Computed values

According to r²SCAN with HSE06 band edges, an oxygen monovacancy in MoO3 (#176) (6h site at (0.01, 0.28, 0.25)) (remark: further charges may be stable) has a number of unpaired electrons (q = +2) of 0.00, a number of unpaired electrons (q = +1) of 1 and a number of unpaired electrons (q = 0) of 0.00.
According to r²SCAN with HSE06 band edges, a chlorine-on-oxygen substitution in CaFe2O4-type SrSc2O4 (4c position, (x, y, z) = (0.29, 0.25, 0.84)) (remark: further charges may be stable) has a number of unpaired electrons (q = +1) of 0.00 and a number of unpaired electrons (q = 0) of 1.
According to r²SCAN with HSE06 band edges, an arsenic monovacancy in Be2GeSiAs4 (#82) has a number of unpaired electrons (q = +1) of 0.00, a number of unpaired electrons (q = 0) of 1 and a number of unpaired electrons (q = -1) of 0.00.
At the r²SCAN with HSE06 band edges level, the hydrogen interstitial in sphene (CaTiSiO5) (#15) (remark: further charges may be stable) shows a number of unpaired electrons (q = +1) of 0.00 and a number of unpaired electrons (q = 0) of 1.
According to r²SCAN with HSE06 band edges, the hydrogen interstitial in cubic diamond (C) has a number of unpaired electrons (q = +1) of 0.00, a number of unpaired electrons (q = 0) of 1 and a number of unpaired electrons (q = -1) of 0.00.
According to r²SCAN+rVV10 with HSE06 band edges, F vacancy in Nb2OF8 (P2/c) (site 4g at 0.46 0.1 0.08) has a number of unpaired electrons (q = +1) of 0.00 and a number of unpaired electrons (q = 0) of 1.
At the r²SCAN with HSE06 band edges level, a calcium monovacancy in orthorhombic perovskite CaTiO3 (remark: By its imaginary polar vibration the perfect crystal would distort at 0 K, and these numbers are for the undistorted form) shows a number of unpaired electrons (q = +4) of 0.00, a number of unpaired electrons (q = +3) of 1, a number of unpaired electrons (q = +2) of 0.00 and a number of unpaired electrons (q = -2) of 0.00.
According to r²SCAN with HSE06 band edges, Ba on Mg's site in BaMgO2 (Cmcm) has a number of unpaired electrons (q = +1) of 1 and a number of unpaired electrons (q = 0) of 0.00.
According to r²SCAN with HSE06 band edges, a fluorine-on-oxygen substitution in Cs3IO5 (#63) (8g (0.19, 0.75, 0.25)) has a number of unpaired electrons (q = +1) of 0.00, a number of unpaired electrons (q = 0) of 1 and a number of unpaired electrons (q = -1) of 0.00.
According to r²SCAN+rVV10 with HSE06 band edges, a carbon monovacancy in C14H6K2O18Tb2 (#2) (2i site at (0.47, 0.66, 0.96)) (remark: further charges may be stable) has a number of unpaired electrons (q = +1) of 1 and a number of unpaired electrons (q = 0) of 0.00.
At the r²SCAN with HSE06 band edges level, a tungsten-on-tantalum substitution in SrLaMgTaO6 (#7) shows a number of unpaired electrons (q = +1) of 0.00, a number of unpaired electrons (q = 0) of 1, a number of unpaired electrons (q = -1) of 2 and a number of unpaired electrons (q = -2) of 3.
At the r²SCAN+rVV10 with HSE06 band edges level, interstitial O in dehydroxylated pyrophyllite (Al2Si4O11) (P-1) (remark: further charges may be stable) shows a number of unpaired electrons (q = 0) of 0.00, a number of unpaired electrons (q = -1) of 1 and a number of unpaired electrons (q = -2) of 0.00.